Simulation summary

We ran CCSD(T) with measured sublimation enthalpies and rev-vdW-DF2's formation energy of the solid on the reaction Ni(CH2CHCH2)2(g) + AlI3(g) → NiAl(s) + 3 C2H2(g) + 1/2 H2(g) + 3 HI(g) and found that its enthalpy change of the reaction at 298 K is 6.89 eV. When the reaction RhF6(g) + 3 HCOOH(g) → Rh(s) + 3 CO2(g) + 6 HF(g) is calculated with ωB97M(2) with measured sublimation enthalpies (remark: the same calculation in ωB97M-V missed its lab check), the enthalpy change of the reaction at 298 K is -10.19 eV.